DFT results

CuAgGeS2Te (Cm) (-1.5% biaxial strain in the (010) plane) was studied in r2SCAN, where its distance from Ge to its farthest first-shell neighbor equals 2.228 angstrom and its ε⊥ (normal to the (010) plane) equals 1.246 %.
Within r2SCAN, ordered Sr0.25Ca0.75Ge (Cm) (-1% uniaxial strain along [100]) is found to have a distance from Ge to its farthest first-shell neighbor of 2.616 angstrom and an average transverse strain of 0.209 %.
SrCaIr4Ge4 (Cmmm) (+0.5% biaxial strain in the (001) plane) was studied in r2SCAN, where its distance from Ge to its farthest first-shell neighbor equals 2.754 angstrom and its ε⊥ (normal to the (001) plane) equals -0.233 %.
ordered Ge0.3Si0.7 (Imm2) (-0.5% uniaxial strain along [010]) was studied in HSE06, where its distance from Ge to its farthest first-shell neighbor equals 2.432 angstrom and its average transverse strain equals 0.099 %.
triclinic CaGe2O5 was studied in HSE06, where its distance from Ge to its farthest first-shell neighbor equals 1.950 angstrom.
Within r2SCAN, Ge3Se4O2 (P1) (+1.2% biaxial strain in the (010) plane) is found to have a distance from Ge to its farthest first-shell neighbor of 1.787 angstrom and an ε⊥ (normal to the (010) plane) of -0.870 %.
Sr2Ru4Ge2AsP (Amm2) was studied in r2SCAN, where its distance from Ge to its farthest first-shell neighbor equals 2.436 angstrom.
Within PBEsol, Sn2Ge2S3Se (Cm) (-1% biaxial strain in the (001) plane) (remark: doubtful) is found to have a distance from Ge to its farthest first-shell neighbor of 3.103 angstrom.
La3Y3InGa2Ge3 (C2) (+1.5% biaxial strain in the (001) plane) was studied in r2SCAN, where its distance from Ge to its farthest first-shell neighbor equals 2.810 angstrom and its ε⊥ (normal to the (001) plane) equals -0.781 %.
Within r2SCAN, V5Ge (Cmmm) (at 15 GPa) is found to have a distance from Ge to its farthest first-shell neighbor of 3.064 angstrom and a (V − V0)/V0 of -6.528 %.
Sr6SiGeO2 (Imm2) (at 0.5 GPa) was studied in r2SCAN, where its distance from Ge to its farthest first-shell neighbor equals 3.969 angstrom and its (V − V0)/V0 equals -0.965 %.
tantalum digermanide (TaGe2) (Fddd) was studied in r2SCAN, where its distance from Ge to its farthest first-shell neighbor equals 3.364 angstrom.
Zr2PbGeS6Se2 (Cm) (at 4.5 GPa) was studied in r2SCAN+D3(BJ), where its distance from Ge to its farthest first-shell neighbor equals 2.479 angstrom and its (V − V0)/V0 equals -11.15 %.
Within r2SCAN, K4SiGeP4 (I222) (+1% uniaxial strain along [001]) is found to have a distance from Ge to its farthest first-shell neighbor of 2.348 angstrom and an average transverse strain of -0.210 %.
Within r2SCAN, VTaGe4 (C2/m) (at 5 GPa) is found to have a distance from Ge to its farthest first-shell neighbor of 3.413 angstrom and a (V − V0)/V0 of -3.022 %.
Within HSE06, Ag2GeS3 (Cc) (-1% biaxial strain in the (010) plane) is found to have a distance from Ge to its farthest first-shell neighbor of 2.322 angstrom and an ε⊥ (normal to the (010) plane) of 0.836 %.
BaGeAs2O8 (C2/m) was studied in r2SCAN, where its distance from Ge to its farthest first-shell neighbor equals 1.899 angstrom.
SnGe3SeTe3 (Pm) (-1% biaxial strain in the (001) plane) was studied in r2SCAN+rVV10, where its distance from Ge to its farthest first-shell neighbor equals 2.799 angstrom and its ε⊥ (normal to the (001) plane) equals 0.401 %.
Ti8PbGe3 (Imm2) (at 5 GPa) was studied in r2SCAN, where its distance from Ge to its farthest first-shell neighbor equals 2.957 angstrom and its (V − V0)/V0 equals -3.446 %.
Within r2SCAN, Ge2N2O (Cmc21) is found to have a distance from Ge to its farthest first-shell neighbor of 1.832 angstrom.
Within r2SCAN, ε1-copper germanide (Pmmn) (+1.5% biaxial strain in the (001) plane) is found to have a distance from Ge to its farthest first-shell neighbor of 2.661 angstrom and an ε⊥ (normal to the (001) plane) of -1.662 %.
GeBiTe2Se (C2) (+1% biaxial strain in the (001) plane) was studied in r2SCAN+D3(BJ), where its distance from Ge to its farthest first-shell neighbor equals 2.598 angstrom and its ε⊥ (normal to the (001) plane) equals -0.857 %.
BaSrPt2Ge6 (Amm2) (-1.5% uniaxial strain along [001]) was studied in r2SCAN, where its distance from Ge to its farthest first-shell neighbor equals 2.730 angstrom.
GeSiO4 (Cmmm) (-2% biaxial strain in the (001) plane) was studied in r2SCAN, where its distance from Ge to its farthest first-shell neighbor equals 1.871 angstrom and its ε⊥ (normal to the (001) plane) equals 1.210 %.